DFT results

Q: What does DFT-r2SCAN give for ScAlCO (#166) (temperature: 300)?
A: The r2SCAN-BTE phonon thermal conductivity at 300 K, maximised over all directions is 17.37 W/m·K, the isotopically pure average lattice thermal conductivity at 300 K (r2SCAN, BTE) is 17.33 W/m·K, the four-phonon contribution to the total scattering rate of heat-carrying phonons at 300 K (BTE, r2SCAN) is 5 % and the phonon MFP at 50% of cumulative κ_L at 300 K from the Boltzmann transport equation with r2SCAN is 75.0 nm.

Task: estimate the DFT-r2SCAN result for lithium phosphate (#62).
Answer: r2SCAN-BTE phonon thermal conductivity at 300 K, maximised over all directions 13.60 W/m·K, phonon MFP at 50% of cumulative κ_L at 300 K from the Boltzmann transport equation with r2SCAN 59.6 nm, isotopically pure average lattice thermal conductivity at 300 K (r2SCAN, BTE) 12.63 W/m·K and four-phonon contribution to the total scattering rate of heat-carrying phonons at 300 K (BTE, r2SCAN) 6 %

Task: estimate the DFT-r2SCAN result for ZnGa2TiN4 (#7).
Answer: r2SCAN-BTE phonon thermal conductivity at 300 K, maximised over all directions 56.91 W/m·K, phonon MFP at 50% of cumulative κ_L at 300 K from the Boltzmann transport equation with r2SCAN 349.5 nm, isotopically pure average lattice thermal conductivity at 300 K (r2SCAN, BTE) 56.77 W/m·K and four-phonon contribution to the total scattering rate of heat-carrying phonons at 300 K (BTE, r2SCAN) 4 %

Task: estimate the DFT-r2SCAN result for orthorhombic calcium stannate (temperature: 300).
Answer: r2SCAN-BTE phonon thermal conductivity at 300 K, maximised over all directions 7.41 W/m·K, isotopically pure average lattice thermal conductivity at 300 K (r2SCAN, BTE) 7.17 W/m·K, four-phonon contribution to the total scattering rate of heat-carrying phonons at 300 K (BTE, r2SCAN) 12 % and phonon MFP at 50% of cumulative κ_L at 300 K from the Boltzmann transport equation with r2SCAN 40.7 nm

Task: estimate the DFT-r2SCAN result for PbPtO3 (Cmcm) (temperature: 300).
Answer: r2SCAN-BTE phonon thermal conductivity at 300 K, maximised over all directions 31.76 W/m·K, lowest directional κ_L at 300 K (r2SCAN) 4.56 W/m·K, lattice thermal conductivity anisotropy κ_max/κ_min at 300 K (r2SCAN) 7.0, isotopically pure average lattice thermal conductivity at 300 K (r2SCAN, BTE) 16.60 W/m·K, mean phonon Γ/ω (r2SCAN, 300 K) 1.0 % and relative coherence contribution to the lattice thermal conductivity at 300 K (BTE, r2SCAN) 1 %

Q: What does DFT-r2SCAN give for B1 lutetium nitride (temperature: 300)?
A: The r2SCAN-BTE phonon thermal conductivity at 300 K, maximised over all directions is 31.38 W/m·K, the isotopically pure average lattice thermal conductivity at 300 K (r2SCAN, BTE) is 31.40 W/m·K, the four-phonon contribution to the total scattering rate of heat-carrying phonons at 300 K (BTE, r2SCAN) is 12 % and the phonon MFP at 50% of cumulative κ_L at 300 K from the Boltzmann transport equation with r2SCAN is 44.4 nm.

Q: What does DFT-r2SCAN give for BaCaNb4O8 (#11) (temperature: 300)?
A: The r2SCAN-BTE phonon thermal conductivity at 300 K, maximised over all directions is 24.49 W/m·K, the isotopically pure average lattice thermal conductivity at 300 K (r2SCAN, BTE) is 17.68 W/m·K, the four-phonon contribution to the total scattering rate of heat-carrying phonons at 300 K (BTE, r2SCAN) is 3 % and the phonon MFP at 50% of cumulative κ_L at 300 K from the Boltzmann transport equation with r2SCAN is 35.4 nm.

Q: What does DFT-r2SCAN give for delafossite LuAgO2 (temperature: 300)?
A: The r2SCAN-BTE phonon thermal conductivity at 300 K, maximised over all directions is 14.35 W/m·K, the isotopically pure average lattice thermal conductivity at 300 K (r2SCAN, BTE) is 12.79 W/m·K, the four-phonon contribution to the total scattering rate of heat-carrying phonons at 300 K (BTE, r2SCAN) is 26 % and the phonon MFP at 50% of cumulative κ_L at 300 K from the Boltzmann transport equation with r2SCAN is 60.6 nm.

Q: What does DFT-r2SCAN give for Na2InReO6 (#14) (temperature: 300)?
A: The r2SCAN-BTE phonon thermal conductivity at 300 K, maximised over all directions is 3.42 W/m·K, the isotopically pure average lattice thermal conductivity at 300 K (r2SCAN, BTE) is 3.27 W/m·K, the four-phonon contribution to the total scattering rate of heat-carrying phonons at 300 K (BTE, r2SCAN) is 11 % and the phonon MFP at 50% of cumulative κ_L at 300 K from the Boltzmann transport equation with r2SCAN is 10.8 nm.

Q: What does r2SCAN+rVV10 give for B2 potassium bromide (temperature: 300)?
A: The r2SCAN-BTE phonon thermal conductivity at 300 K, maximised over all directions is 1.48 W/m·K, the smallest principal value of the lattice thermal conductivity tensor at 300 K from the Boltzmann transport equation with r²SCAN is 1.48 W/m·K, the ratio of maximum to minimum directional lattice thermal conductivity at 300 K from the Boltzmann transport equation with the r2SCAN functional is 1.00, the isotopically pure average lattice thermal conductivity at 300 K (r2SCAN, BTE) is 1.49 W/m·K, the ⟨Γ/ω⟩ (phonon BTE, r2SCAN, 300 K) is 7.3 % and the phonon MFP at 50% of cumulative κ_L at 300 K from the Boltzmann transport equation with r2SCAN is 6.0 nm.

Task: estimate the DFT-r2SCAN result for LiBaLuS3 (#12).
Answer: r2SCAN-BTE phonon thermal conductivity at 300 K, maximised over all directions 3.53 W/m·K, phonon MFP at 50% of cumulative κ_L at 300 K from the Boltzmann transport equation with r2SCAN 46.6 nm, isotopically pure average lattice thermal conductivity at 300 K (r2SCAN, BTE) 2.66 W/m·K and four-phonon contribution to the total scattering rate of heat-carrying phonons at 300 K (BTE, r2SCAN) 9 %

Task: estimate the DFT-r2SCAN result for SrBiO2Br (#63) (temperature: 300).
Answer: r2SCAN-BTE phonon thermal conductivity at 300 K, maximised over all directions 5.59 W/m·K, isotopically pure average lattice thermal conductivity at 300 K (r2SCAN, BTE) 3.36 W/m·K, four-phonon contribution to the total scattering rate of heat-carrying phonons at 300 K (BTE, r2SCAN) 13 % and phonon MFP at 50% of cumulative κ_L at 300 K from the Boltzmann transport equation with r2SCAN 16.3 nm